Computed values

Task: estimate the GGA-PBEsol result for magnesium chromite (MgCr$_2$O$_4$) (I4$_1$/amd, #141) (+3% biaxial strain in the (001) plane, other dimensions held).
Answer: magnetic moment 0.00 μB per atom

Q: What does PBE+U give for Cr$_2$S$_3$O$_{10}$ (P2$_1$/m, #11)?
A: The magnetic moment is 0.00 μB per atom.

Task: estimate the GGA-PBE result for LiTi2Te4 (Fd-3m).
Answer: magnetic moment 0.13 μB per atom

Q: What does LDA give for CuSn$_3$O$_4$ (P4/mmm, #123)?
A: The magnetic moment is 0.00 μB per atom.